Relaxed structures from a DFT study of Ge on Si's site next to interstitial N in Si (Fd-3m)

They can include metastable forms and reference structures, such as a clean host or a free molecule. Learned potentials proposed many of the starting structures, and made any amorphous part.

A periodic cell (GeNSi215, charge -1), relaxed in HSE06:
217
Lattice="16.3327 0 0 0 0 16.3327 0 -16.3327 0" pbc="T T T"
Si 0.836 -15.861 0.42
Si 6.127 -15.656 0.675
Si 11.584 -15.638 0.692
Si 3.412 -12.944 0.667
Si 8.846 -12.927 0.683
Si 14.141 -12.773 0.749
Si 0.677 -10.204 0.682
Si 6.127 -10.206 0.677
Si 11.489 -10.131 0.68
Si 3.404 -7.487 0.679
Si 8.823 -7.454 0.676
Si 14.289 -7.483 0.682
Si 0.685 -4.764 0.673
Si 6.13 -4.766 0.672
Si 11.578 -4.753 0.676
Si 3.429 -2.071 0.658
Si 8.856 -2.037 0.679
Si 14.337 -2.017 0.665
N 15.833 -15.038 0.903
Si 4.768 -14.294 2.041
Si 10.209 -14.283 2.047
Si 2.048 -11.569 2.019
Si 7.483 -11.565 2.043
Si 4.765 -8.846 2.041
Si 15.645 -8.845 2.046
Si 2.041 -6.125 2.038
Si 7.476 -6.108 2.042
Si 12.93 -6.117 2.042
Si 4.774 -3.415 2.028
Si 10.218 -3.394 2.042
Si 15.66 -3.398 2.035
Si 2.086 -0.713 2.014
Si 7.489 -0.679 2.039
Si 12.969 -0.649 2.044
Si 12.804 -11.443 2.073
Si 10.157 -8.794 2.05
Si 15.352 -14.12 2.172
Si 3.404 -15.661 3.393
Si 8.847 -15.648 3.404
Ge 0.648 -12.912 3.427
Si 6.125 -12.932 3.403
Si 11.534 -12.902 3.424
Si 3.401 -10.215 3.39
Si 8.829 -10.192 3.409
Si 14.262 -10.175 3.419
Si 0.677 -7.484 3.402
Si 6.118 -7.476 3.399
Si 11.557 -7.466 3.405
Si 3.395 -4.754 3.397
Si 8.847 -4.752 3.398
Si 14.297 -4.756 3.4
Si 0.679 -2.02 3.386
Si 6.122 -2.041 3.395
Si 11.591 -2.025 3.384
Si 14.194 -15.611 3.524
Si 2.05 -14.309 4.773
Si 7.485 -14.289 4.768
Si 12.846 -14.26 4.845
Si 4.758 -11.572 4.761
Si 10.179 -11.552 4.782
Si 15.612 -11.526 4.803
Si 2.035 -8.856 4.756
Si 7.47 -8.836 4.769
Si 12.914 -8.819 4.779
Si 4.753 -6.12 4.758
Si 10.201 -6.11 4.767
Si 15.651 -6.121 4.764
Si 2.029 -3.387 4.756
Si 7.483 -3.398 4.758
Si 12.933 -3.393 4.759
Si 4.765 -0.678 4.76
Si 10.215 -0.678 4.757
Si 15.646 -0.66 4.764
Si 0.68 -15.653 6.134
Si 6.126 -15.653 6.126
Si 3.403 -12.939 6.124
Si 8.83 -12.923 6.141
Si 0.666 -10.193 6.137
Si 6.113 -10.206 6.126
Si 11.561 -10.199 6.134
Si 3.396 -7.49 6.115
Si 8.843 -7.48 6.125
Si 14.286 -7.471 6.135
Si 0.68 -4.759 6.122
Si 6.123 -4.764 6.116
Si 11.57 -4.753 6.123
Si 3.401 -2.039 6.12
Si 8.85 -2.039 6.114
Si 14.296 -2.035 6.122
Si 11.519 -15.645 6.17
Si 14.269 -12.914 6.152
Si 4.767 -14.291 7.489
Si 10.179 -14.282 7.517
Si 15.647 -14.287 7.488
Si 2.033 -11.573 7.479
Si 7.471 -11.563 7.496
Si 12.916 -11.557 7.509
Si 4.754 -8.846 7.485
Si 10.201 -8.84 7.493
Si 15.644 -8.842 7.492
Si 2.038 -6.13 7.477
Si 7.482 -6.122 7.485
Si 12.925 -6.113 7.491
Si 4.765 -3.404 7.476
Si 10.207 -3.396 7.483
Si 15.649 -3.402 7.486
Si 2.042 -0.682 7.489
Si 7.493 -0.679 7.481
Si 12.927 -0.674 7.485
Si 3.406 -15.654 8.847
Si 3.396 -10.214 8.842
Si 0.681 -7.5 8.837
Si 6.123 -7.489 8.843
Si 3.408 -4.773 8.832
Si 8.849 -4.763 8.844
Si 0.682 -2.046 8.846
Si 6.134 -2.047 8.833
Si 11.57 -2.039 8.845
Si 8.84 -15.655 8.86
Si 14.29 -15.651 8.851
Si 0.678 -12.931 8.851
Si 6.12 -12.932 8.857
Si 11.563 -12.928 8.864
Si 8.844 -10.207 8.853
Si 14.289 -10.203 8.861
Si 11.569 -7.482 8.852
Si 14.291 -4.761 8.85
Si 2.042 -14.295 10.209
Si 7.494 -14.289 10.207
Si 12.933 -14.29 10.218
Si 4.752 -11.572 10.212
Si 10.205 -11.566 10.22
Si 15.65 -11.573 10.217
Si 2.037 -8.858 10.208
Si 7.482 -8.847 10.21
Si 12.926 -8.845 10.218
Si 15.647 -6.155 10.182
Si 4.764 -6.129 10.204
Si 10.208 -6.122 10.21
Si 2.047 -3.418 10.192
Si 7.491 -3.402 10.206
Si 12.929 -3.397 10.208
Si 4.779 -0.687 10.192
Si 10.216 -0.677 10.213
Si 15.654 -0.684 10.208
Si 6.15 -15.661 11.547
Si 0.689 -4.816 11.517
Si 3.42 -2.057 11.542
Si 0.686 -15.66 11.571
Si 11.579 -15.656 11.581
Si 3.395 -12.933 11.577
Si 8.85 -12.933 11.577
Si 14.299 -12.938 11.585
Si 0.681 -10.217 11.58
Si 6.122 -10.214 11.567
Si 11.573 -10.212 11.581
Si 3.406 -7.499 11.562
Si 8.849 -7.488 11.569
Si 14.291 -7.489 11.575
Si 6.131 -4.769 11.563
Si 11.572 -4.761 11.57
Si 8.857 -2.044 11.568
Si 14.291 -2.041 11.57
Si 15.65 -3.482 12.848
Si 4.801 -14.299 12.888
Si 10.217 -14.288 12.938
Si 15.663 -14.305 12.945
Si 7.484 -11.571 12.93
Si 12.933 -11.577 12.945
Si 4.762 -8.857 12.93
Si 15.647 -8.855 12.938
Si 10.208 -8.849 12.934
Si 2.045 -6.14 12.919
Si 7.491 -6.127 12.93
Si 12.929 -6.124 12.932
Si 4.772 -3.41 12.923
Si 10.22 -3.397 12.935
Si 2.061 -0.709 12.899
Si 7.499 -0.682 12.927
Si 2.023 -11.587 12.956
Si 12.955 -0.662 12.952
Si 3.471 -15.68 14.219
Si 0.709 -2.172 14.161
Si 8.857 -15.653 14.295
Si 14.341 -15.666 14.336
Si 0.683 -12.964 14.333
Si 6.126 -12.936 14.286
Si 11.589 -12.949 14.312
Si 3.399 -10.215 14.294
Si 8.847 -10.214 14.29
Si 14.299 -10.222 14.31
Si 0.681 -7.489 14.288
Si 6.13 -7.497 14.286
Si 11.57 -7.486 14.29
Si 3.418 -4.787 14.279
Si 8.857 -4.764 14.288
Si 14.293 -4.765 14.287
Si 6.142 -2.052 14.282
Si 11.585 -2.033 14.295
Si 15.734 -0.836 15.508
Si 2.15 -14.335 15.579
Si 4.774 -6.138 15.647
Si 15.653 -6.126 15.649
Si 2.057 -3.429 15.626
Si 7.499 -3.405 15.65
Si 4.784 -0.694 15.637
Si 7.49 -14.292 15.651
Si 12.971 -14.279 15.694
Si 4.768 -11.572 15.653
Si 10.209 -11.57 15.652
Si 15.639 -11.589 15.695
Si 2.04 -8.848 15.653
Si 7.491 -8.848 15.652
Si 12.926 -8.845 15.655
Si 10.215 -6.119 15.653
Si 12.951 -3.386 15.662
Si 10.224 -0.672 15.66

A periodic cell (GeNSi215, charge +1), relaxed in HSE06:
217
Lattice="16.3327 0 0 0 0 16.3327 0 -16.3327 0" pbc="T T T"
Si 11.557 -15.653 0.692
Si 0.69 -15.644 0.695
Si 6.148 -15.647 0.681
Si 3.426 -12.911 0.692
Si 8.849 -12.93 0.676
Si 14.292 -12.917 0.692
Si 0.69 -10.181 0.683
Si 6.129 -10.206 0.681
Si 11.569 -10.21 0.676
Si 3.405 -7.484 0.674
Si 8.845 -7.49 0.681
Si 14.286 -7.509 0.681
Si 0.682 -4.776 0.688
Si 6.123 -4.766 0.674
Si 11.55 -4.787 0.692
Si 8.82 -2.051 0.683
Si 14.283 -2.051 0.695
Si 3.415 -2.043 0.688
Si 4.791 -14.281 2.035
Si 10.2 -14.288 2.047
Si 15.655 -14.281 2.042
Si 7.491 -11.569 2.04
Si 12.928 -11.561 2.047
Si 2.054 -11.545 2.034
Si 10.208 -8.852 2.04
Si 4.766 -8.843 2.039
Si 15.653 -8.846 2.047
Si 12.92 -6.152 2.035
Si 2.046 -6.134 2.044
Si 7.482 -6.127 2.039
Si 4.773 -3.407 2.044
Si 10.184 -3.415 2.034
Si 15.652 -3.414 2.041
Si 2.053 -0.68 2.041
Si 7.485 -0.682 2.047
Si 12.92 -0.683 2.042
Si 8.84 -15.652 3.403
Si 14.29 -15.651 3.389
Si 3.429 -15.646 3.378
Si 0.691 -12.908 3.38
Si 6.139 -12.926 3.411
Si 11.565 -12.926 3.399
Si 3.41 -10.197 3.41
Si 8.85 -10.211 3.403
Si 14.291 -10.201 3.403
Si 0.684 -7.495 3.402
Si 6.125 -7.486 3.403
Si 11.565 -7.5 3.411
Si 3.41 -4.771 3.396
Si 8.836 -4.771 3.41
Si 14.285 -4.79 3.378
Si 11.547 -2.051 3.38
Si 0.686 -2.047 3.389
Si 6.134 -2.045 3.402
Si 2.076 -14.263 4.709
Si 12.93 -14.291 4.746
Si 15.664 -11.554 4.747
Si 15.644 -6.144 4.745
Si 2.046 -3.407 4.745
Si 12.902 -3.436 4.709
Si 4.783 -0.672 4.745
Si 10.193 -0.692 4.747
Si 15.654 -0.682 4.736
Si 7.493 -14.29 4.775
Si 4.775 -11.561 4.765
Si 10.21 -11.571 4.768
Si 12.93 -8.854 4.775
Si 2.046 -8.841 4.774
Si 7.487 -8.848 4.761
Si 4.765 -6.126 4.766
Si 10.2 -6.136 4.765
Si 7.48 -3.407 4.774
Si 0.719 -15.626 6.039
Si 14.265 -2.08 6.039
Si 6.128 -15.652 6.13
Si 11.551 -15.653 6.086
Si 3.411 -12.925 6.117
Si 8.858 -12.932 6.135
Si 14.292 -12.912 6.086
Si 0.684 -10.206 6.129
Si 6.133 -10.204 6.13
Si 11.571 -10.219 6.135
Si 3.405 -7.476 6.136
Si 8.843 -7.494 6.13
Si 14.291 -7.489 6.13
Si 0.686 -4.791 6.082
Si 6.115 -4.766 6.136
Si 11.564 -4.772 6.117
Si 3.43 -2.047 6.082
Si 8.845 -2.045 6.129
Si 15.708 -14.25 7.391
Si 15.615 -3.452 7.392
Si 12.889 -0.736 7.391
Si 2.091 -0.643 7.392
Si 4.764 -14.285 7.486
Si 10.223 -14.308 7.485
Si 2.051 -11.569 7.485
Si 7.493 -11.57 7.489
Si 12.947 -11.584 7.485
Si 10.209 -8.854 7.489
Si 4.767 -8.842 7.487
Si 15.654 -8.848 7.49
Si 2.031 -6.111 7.487
Si 7.482 -6.128 7.487
Si 12.924 -6.125 7.486
Si 4.75 -3.392 7.487
Si 10.208 -3.412 7.485
Si 7.487 -0.682 7.49
Si 14.488 -15.849 8.565
Si 0.538 -1.899 8.593
Si 3.403 -15.657 8.839
Si 8.853 -15.657 8.85
Si 11.652 -13.013 8.837
Si 0.681 -12.93 8.841
Si 6.129 -12.929 8.847
Si 3.407 -10.205 8.847
Si 14.296 -10.214 8.85
Si 0.679 -7.48 8.848
Si 11.568 -7.49 8.847
Si 8.844 -4.768 8.847
Si 14.296 -4.764 8.839
Si 6.119 -2.04 8.848
Si 11.569 -2.042 8.841
Si 8.87 -10.231 8.852
Si 6.103 -7.464 8.852
Si 3.311 -4.672 8.852
N 15.675 -0.703 9.154
Ge 13.119 -14.48 10.198
Si 2.044 -14.29 10.198
Si 7.491 -14.292 10.205
Si 4.767 -11.567 10.208
Si 10.261 -11.622 10.198
Si 15.668 -11.567 10.21
Si 12.931 -8.852 10.205
Si 2.046 -8.839 10.205
Si 7.487 -8.847 10.201
Si 4.712 -6.073 10.195
Si 10.206 -6.128 10.208
Si 15.647 -6.121 10.207
Si 7.478 -3.407 10.205
Si 12.929 -3.405 10.198
Si 1.878 -3.238 10.18
Si 4.76 -0.675 10.207
Si 10.206 -0.696 10.21
Si 15.612 -0.64 10.841
Si 6.127 -15.65 11.566
Si 11.579 -15.706 11.588
Si 3.405 -12.929 11.571
Si 8.862 -12.939 11.563
Si 14.346 -12.94 11.588
Si 0.691 -10.201 11.567
Si 6.129 -10.205 11.567
Si 11.578 -10.223 11.563
Si 3.397 -7.468 11.563
Si 8.844 -7.49 11.567
Si 14.289 -7.488 11.566
Si 6.107 -4.758 11.563
Si 11.568 -4.766 11.571
Si 0.652 -4.727 11.558
Si 8.84 -2.052 11.567
Si 3.366 -2.013 11.558
Si 0.788 -15.524 11.777
Si 14.163 -2.149 11.777
Si 4.772 -14.288 12.931
Si 10.225 -14.3 12.92
Si 2.048 -11.561 12.933
Si 7.498 -11.568 12.92
Si 12.939 -11.586 12.92
Si 10.207 -8.859 12.92
Si 4.766 -8.835 12.92
Si 15.654 -8.846 12.924
Si 2.032 -6.099 12.911
Si 7.474 -6.126 12.92
Si 12.927 -6.133 12.931
Si 4.738 -3.393 12.911
Si 10.2 -3.408 12.933
Si 7.485 -0.682 12.924
Si 15.662 -3.453 13.029
Si 2.092 -0.69 13.029
Si 15.651 -14.223 13.055
Si 12.862 -0.68 13.055
Si 8.853 -15.657 14.281
Si 3.443 -15.63 14.342
Si 14.286 -15.647 14.347
Si 6.135 -12.924 14.284
Si 11.574 -12.935 14.288
Si 3.412 -10.198 14.284
Si 8.849 -10.21 14.289
Si 14.296 -10.214 14.281
Si 0.679 -7.474 14.276
Si 6.125 -7.486 14.289
Si 11.563 -7.496 14.284
Si 3.399 -4.76 14.285
Si 8.837 -4.773 14.284
Si 14.269 -4.804 14.342
Si 0.683 -2.044 14.343
Si 6.113 -2.04 14.276
Si 0.712 -12.88 14.36
Si 11.519 -2.073 14.36
Si 7.497 -14.289 15.64
Si 4.774 -11.56 15.644
Si 10.21 -11.571 15.647
Si 12.928 -8.858 15.64
Si 2.045 -8.833 15.637
Si 7.487 -8.848 15.65
Si 4.762 -6.123 15.645
Si 10.199 -6.135 15.644
Si 7.472 -3.406 15.637
Si 2.062 -14.277 15.686
Si 12.918 -14.278 15.68
Si 15.651 -11.538 15.681
Si 15.655 -6.149 15.673
Si 2.054 -3.415 15.674
Si 12.916 -3.423 15.686
Si 4.788 -0.684 15.673
Si 10.178 -0.679 15.681
Si 15.652 -0.68 15.689

A periodic cell (GeNSi215, charge -1), relaxed in HSE06:
217
Lattice="16.3327 0 0 0 0 16.3327 0 -16.3327 0" pbc="T T T"
Si 11.555 -15.65 0.686
Si 0.685 -15.644 0.688
Si 6.16 -15.649 0.692
Si 3.421 -12.905 0.695
Si 8.85 -12.931 0.677
Si 14.289 -12.917 0.686
Si 0.688 -10.174 0.674
Si 6.127 -10.203 0.68
Si 11.57 -10.211 0.677
Si 3.403 -7.481 0.666
Si 8.843 -7.488 0.68
Si 14.288 -7.521 0.692
Si 0.684 -4.773 0.683
Si 6.12 -4.764 0.666
Si 11.544 -4.782 0.695
Si 3.412 -2.045 0.683
Si 8.813 -2.048 0.674
Si 14.283 -2.046 0.688
Si 4.789 -14.282 2.033
Si 10.202 -14.29 2.05
Si 15.653 -14.281 2.038
Si 7.489 -11.568 2.04
Si 12.929 -11.564 2.05
Si 2.052 -11.532 2.03
Si 10.207 -8.85 2.039
Si 4.763 -8.839 2.037
Si 12.921 -6.15 2.033
Si 2.046 -6.132 2.04
Si 7.478 -6.124 2.037
Si 4.771 -3.407 2.04
Si 10.171 -3.413 2.029
Si 15.651 -3.412 2.036
Si 2.05 -0.679 2.036
Si 12.919 -0.681 2.038
Si 15.654 -8.858 2.055
Si 7.497 -0.682 2.055
Si 8.85 -15.655 3.415
Si 14.29 -15.651 3.389
Si 3.428 -15.648 3.379
Si 0.688 -12.899 3.371
Si 6.136 -12.927 3.411
Si 11.568 -12.929 3.405
Si 3.408 -10.193 3.411
Si 8.85 -10.211 3.404
Si 14.294 -10.211 3.415
Si 0.686 -7.501 3.398
Si 6.121 -7.482 3.404
Si 11.566 -7.498 3.411
Si 3.413 -4.774 3.395
Si 8.832 -4.769 3.411
Si 14.287 -4.789 3.379
Si 0.686 -2.047 3.388
Si 6.139 -2.047 3.398
Si 11.538 -2.049 3.371
Si 2.072 -14.252 4.698
Si 15.652 -6.149 4.741
Si 2.049 -3.41 4.743
Si 12.891 -3.434 4.697
Si 4.787 -0.68 4.741
Si 15.655 -0.683 4.737
Si 7.491 -14.293 4.777
Si 12.933 -14.294 4.756
Si 4.773 -11.56 4.766
Si 10.21 -11.571 4.77
Si 15.663 -11.567 4.763
Si 12.932 -8.852 4.777
Si 2.048 -8.84 4.78
Si 7.486 -8.847 4.761
Si 4.764 -6.125 4.775
Si 10.199 -6.134 4.766
Si 7.479 -3.409 4.78
Si 10.205 -0.691 4.762
Si 0.721 -15.609 6.027
Si 14.248 -2.082 6.027
Si 6.123 -15.654 6.132
Si 11.571 -15.661 6.108
Si 3.407 -12.924 6.118
Si 8.858 -12.936 6.136
Si 14.3 -12.933 6.109
Si 0.685 -10.209 6.135
Si 6.131 -10.203 6.131
Si 11.575 -10.22 6.137
Si 3.397 -7.469 6.147
Si 8.842 -7.492 6.131
Si 14.294 -7.484 6.132
Si 0.701 -4.808 6.076
Si 6.109 -4.758 6.147
Si 11.563 -4.768 6.118
Si 3.447 -2.062 6.076
Si 8.847 -2.046 6.134
Si 15.607 -3.466 7.34
Si 2.105 -0.636 7.34
Si 15.699 -14.289 7.421
Si 12.928 -0.727 7.421
Si 4.753 -14.291 7.49
Si 10.226 -14.307 7.488
Si 2.046 -11.576 7.495
Si 7.493 -11.571 7.489
Si 12.947 -11.587 7.488
Si 10.211 -8.854 7.489
Si 4.767 -8.84 7.49
Si 15.658 -8.842 7.494
Si 2.063 -6.085 7.513
Si 7.48 -6.128 7.49
Si 12.93 -6.114 7.489
Si 4.724 -3.424 7.513
Si 10.215 -3.407 7.494
Si 7.481 -0.686 7.494
Si 0.524 -1.885 8.478
Si 14.539 -15.9 8.664
Si 3.383 -15.66 8.839
Si 8.853 -15.659 8.85
Si 11.66 -13.021 8.847
Si 0.683 -12.95 8.849
Si 6.123 -12.93 8.846
Si 3.406 -10.205 8.85
Si 14.299 -10.214 8.85
Si 0.687 -7.465 8.843
Si 11.569 -7.484 8.846
Si 8.844 -4.766 8.85
Si 14.299 -4.744 8.839
Si 6.104 -2.047 8.843
Si 11.589 -2.044 8.849
Si 8.875 -10.236 8.854
Si 6.109 -7.47 8.859
Si 3.255 -4.616 8.936
N 15.717 -0.746 9.188
Ge 13.13 -14.491 10.175
Si 2.019 -14.319 10.23
Si 7.488 -14.292 10.205
Si 4.762 -11.572 10.213
Si 10.264 -11.625 10.194
Si 15.666 -11.575 10.209
Si 7.492 -8.853 10.198
Si 2.044 -8.832 10.204
Si 12.932 -8.848 10.205
Si 4.707 -6.067 10.161
Si 10.211 -6.122 10.213
Si 15.652 -6.108 10.204
Si 7.471 -3.405 10.204
Si 12.959 -3.379 10.23
Si 4.747 -0.68 10.204
Si 10.214 -0.694 10.208
Si 1.654 -3.015 10.255
Si 16.092 -1.12 10.87
Si 3.401 -7.453 11.55
Si 6.092 -4.761 11.55
Si 6.116 -15.65 11.561
Si 11.583 -15.692 11.581
Si 3.395 -12.942 11.568
Si 8.858 -12.935 11.562
Si 14.332 -12.944 11.581
Si 0.69 -10.203 11.562
Si 6.126 -10.202 11.565
Si 11.574 -10.219 11.562
Si 8.842 -7.486 11.565
Si 14.29 -7.477 11.561
Si 11.582 -4.756 11.568
Si 0.61 -4.682 11.564
Si 8.842 -2.05 11.562
Si 3.322 -1.971 11.564
Si 0.737 -15.568 11.774
Si 14.208 -2.098 11.774
Si 4.768 -14.29 12.939
Si 10.223 -14.298 12.914
Si 2.043 -11.567 12.931
Si 7.494 -11.565 12.92
Si 12.937 -11.584 12.915
Si 10.204 -8.855 12.92
Si 4.758 -8.827 12.912
Si 15.653 -8.841 12.918
Si 2.02 -6.073 12.878
Si 7.467 -6.119 12.912
Si 12.929 -6.129 12.939
Si 4.712 -3.381 12.878
Si 10.206 -3.404 12.931
Si 7.48 -0.681 12.917
Si 15.653 -14.229 13.026
Si 15.598 -3.458 13.049
Si 12.868 -0.681 13.026
Si 2.097 -0.626 13.049
Si 8.852 -15.657 14.277
Si 14.282 -15.643 14.327
Si 0.697 -12.889 14.348
Si 6.134 -12.923 14.283
Si 11.572 -12.933 14.285
Si 3.408 -10.197 14.277
Si 8.847 -10.208 14.289
Si 14.296 -10.213 14.277
Si 0.681 -7.458 14.258
Si 6.121 -7.482 14.283
Si 11.562 -7.495 14.283
Si 3.389 -4.75 14.27
Si 8.836 -4.769 14.277
Si 11.528 -2.058 14.348
Si 0.676 -2.037 14.311
Si 6.097 -2.041 14.258
Si 3.458 -15.624 14.377
Si 14.263 -4.819 14.377
Si 7.498 -14.29 15.64
Si 4.771 -11.558 15.642
Si 10.21 -11.571 15.647
Si 12.929 -8.859 15.64
Si 2.041 -8.824 15.623
Si 7.483 -8.844 15.647
Si 4.754 -6.115 15.633
Si 10.197 -6.132 15.642
Si 7.463 -3.402 15.623
Si 2.059 -14.266 15.689
Si 12.921 -14.282 15.671
Si 15.654 -11.539 15.676
Si 15.654 -6.164 15.686
Si 2.041 -3.402 15.657
Si 12.905 -3.42 15.689
Si 4.803 -0.682 15.686
Si 10.177 -0.682 15.676
Si 15.651 -0.68 15.672

A periodic cell (GeNSi215, net moment 1 μB), relaxed in HSE06:
217
Lattice="16.3327 0 0 0 0 16.3327 0 -16.3327 0" pbc="T T T"
Si 0.946 -15.902 0.433
Si 6.131 -15.659 0.674
Si 11.563 -15.643 0.687
Si 3.407 -12.958 0.666
Si 8.84 -12.927 0.68
Si 14.114 -12.768 0.733
Si 0.667 -10.203 0.679
Si 6.119 -10.212 0.676
Si 11.486 -10.13 0.674
Si 3.399 -7.492 0.678
Si 8.821 -7.462 0.675
Si 14.284 -7.483 0.68
Si 0.683 -4.772 0.675
Si 6.135 -4.778 0.671
Si 11.572 -4.759 0.678
Si 3.457 -2.098 0.66
Si 8.849 -2.043 0.679
Si 14.314 -2.037 0.68
N 16.161 -14.791 0.928
Si 4.77 -14.301 2.037
Si 10.198 -14.284 2.046
Si 2.043 -11.568 2.01
Si 7.478 -11.568 2.042
Si 4.761 -8.85 2.039
Si 15.642 -8.843 2.046
Si 2.04 -6.13 2.04
Si 7.477 -6.119 2.044
Si 12.925 -6.121 2.042
Si 4.791 -3.434 2.038
Si 10.209 -3.402 2.041
Si 15.657 -3.412 2.039
Si 2.124 -0.771 2.047
Si 7.488 -0.684 2.041
Si 12.935 -0.669 2.039
Si 12.793 -11.44 2.075
Si 10.155 -8.799 2.051
Si 15.355 -14.064 2.189
Si 3.413 -15.666 3.396
Si 8.843 -15.651 3.404
Si 6.122 -12.934 3.402
Si 11.529 -12.905 3.417
Si 3.397 -10.219 3.39
Si 8.827 -10.197 3.406
Si 14.254 -10.168 3.416
Si 0.675 -7.486 3.403
Si 6.116 -7.484 3.4
Si 11.552 -7.468 3.406
Si 3.399 -4.766 3.399
Si 8.843 -4.759 3.4
Si 14.29 -4.764 3.403
Si 0.68 -2.05 3.398
Si 6.126 -2.046 3.4
Si 11.575 -2.039 3.395
Si 14.218 -15.649 3.481
Ge 0.661 -12.878 3.465
Si 2.049 -14.323 4.777
Si 7.481 -14.292 4.767
Si 12.874 -14.264 4.804
Si 4.756 -11.575 4.759
Si 10.177 -11.555 4.782
Si 15.597 -11.504 4.818
Si 2.035 -8.855 4.756
Si 7.47 -8.842 4.769
Si 12.907 -8.817 4.782
Si 4.756 -6.127 4.762
Si 10.198 -6.113 4.769
Si 15.648 -6.124 4.767
Si 2.037 -3.406 4.766
Si 7.485 -3.402 4.763
Si 12.93 -3.4 4.762
Si 4.767 -0.685 4.766
Si 10.209 -0.679 4.759
Si 15.656 -0.675 4.762
Si 0.677 -15.66 6.137
Si 6.125 -15.655 6.127
Si 11.541 -15.647 6.146
Si 3.399 -12.938 6.123
Si 8.828 -12.926 6.137
Si 14.268 -12.918 6.148
Si 0.67 -10.182 6.147
Si 6.112 -10.21 6.125
Si 11.556 -10.2 6.133
Si 3.396 -7.493 6.118
Si 8.84 -7.484 6.125
Si 14.282 -7.471 6.137
Si 0.678 -4.768 6.128
Si 6.123 -4.767 6.119
Si 11.566 -4.756 6.126
Si 3.401 -2.045 6.123
Si 8.849 -2.041 6.12
Si 14.293 -2.04 6.121
Si 4.762 -14.294 7.487
Si 10.193 -14.284 7.499
Si 15.645 -14.288 7.487
Si 2.031 -11.574 7.481
Si 7.47 -11.566 7.493
Si 12.912 -11.559 7.504
Si 4.754 -8.85 7.485
Si 10.198 -8.841 7.492
Si 15.641 -8.833 7.501
Si 2.038 -6.135 7.482
Si 7.481 -6.125 7.486
Si 12.922 -6.113 7.495
Si 4.764 -3.408 7.479
Si 10.206 -3.398 7.486
Si 15.649 -3.404 7.486
Si 2.041 -0.688 7.491
Si 7.491 -0.682 7.483
Si 12.929 -0.676 7.482
Si 3.403 -15.656 8.846
Si 8.85 -15.656 8.847
Si 14.289 -15.651 8.849
Si 0.675 -12.931 8.849
Si 3.394 -10.214 8.842
Si 6.121 -7.49 8.843
Si 3.405 -4.775 8.836
Si 8.847 -4.764 8.844
Si 0.679 -2.048 8.848
Si 6.131 -2.049 8.836
Si 11.571 -2.038 8.844
Si 6.117 -12.932 8.852
Si 11.56 -12.929 8.859
Si 8.84 -10.208 8.85
Si 14.285 -10.205 8.857
Si 0.679 -7.49 8.851
Si 11.565 -7.483 8.851
Si 14.289 -4.759 8.852
Si 2.04 -14.295 10.206
Si 7.499 -14.289 10.194
Si 12.929 -14.291 10.213
Si 4.751 -11.572 10.209
Si 10.202 -11.566 10.215
Si 15.648 -11.571 10.213
Si 2.035 -8.858 10.21
Si 7.48 -8.848 10.209
Si 12.924 -8.845 10.215
Si 4.762 -6.132 10.205
Si 10.205 -6.123 10.21
Si 15.646 -6.138 10.199
Si 2.045 -3.418 10.194
Si 7.489 -3.405 10.205
Si 12.929 -3.395 10.211
Si 4.774 -0.688 10.193
Si 10.215 -0.679 10.21
Si 15.652 -0.683 10.207
Si 6.156 -15.663 11.536
Si 0.687 -4.793 11.542
Si 3.417 -2.06 11.544
Si 0.683 -15.658 11.568
Si 11.574 -15.652 11.577
Si 3.394 -12.933 11.572
Si 8.845 -12.931 11.57
Si 14.291 -12.933 11.577
Si 0.677 -10.217 11.578
Si 6.118 -10.212 11.566
Si 11.568 -10.21 11.576
Si 3.402 -7.498 11.563
Si 8.845 -7.488 11.568
Si 14.289 -7.488 11.573
Si 6.129 -4.772 11.563
Si 11.57 -4.761 11.567
Si 8.856 -2.046 11.564
Si 14.29 -2.035 11.574
Si 4.813 -14.292 12.875
Si 10.208 -14.288 12.932
Si 15.657 -14.298 12.934
Si 2.023 -11.586 12.949
Si 7.482 -11.568 12.926
Si 12.929 -11.572 12.938
Si 4.758 -8.857 12.929
Si 15.645 -8.854 12.935
Si 10.206 -8.847 12.931
Si 2.042 -6.139 12.921
Si 7.487 -6.129 12.929
Si 12.928 -6.122 12.929
Si 4.77 -3.413 12.922
Si 10.215 -3.401 12.931
Si 15.651 -3.446 12.884
Si 2.062 -0.701 12.898
Si 7.498 -0.685 12.922
Si 12.941 -0.665 12.949
Si 3.497 -15.689 14.202
Si 0.714 -2.123 14.214
Si 8.85 -15.654 14.29
Si 14.311 -15.64 14.32
Si 0.67 -12.959 14.322
Si 6.128 -12.934 14.283
Si 11.569 -12.934 14.298
Si 3.394 -10.217 14.292
Si 8.841 -10.209 14.286
Si 14.294 -10.219 14.304
Si 0.678 -7.49 14.287
Si 6.124 -7.496 14.285
Si 11.569 -7.484 14.287
Si 3.414 -4.785 14.278
Si 8.855 -4.768 14.285
Si 14.292 -4.765 14.289
Si 6.145 -2.058 14.278
Si 11.575 -2.036 14.294
Si 2.168 -14.327 15.53
Si 15.677 -0.791 15.544
Si 7.487 -14.293 15.648
Si 4.761 -11.578 15.647
Si 4.768 -6.139 15.648
Si 15.65 -6.129 15.649
Si 2.058 -3.432 15.639
Si 7.497 -3.413 15.649
Si 4.793 -0.701 15.638
Si 12.931 -14.271 15.683
Si 10.198 -11.564 15.651
Si 15.63 -11.587 15.69
Si 2.035 -8.85 15.65
Si 7.482 -8.85 15.65
Si 12.923 -8.843 15.652
Si 10.21 -6.124 15.651
Si 12.938 -3.395 15.654
Si 10.211 -0.678 15.655
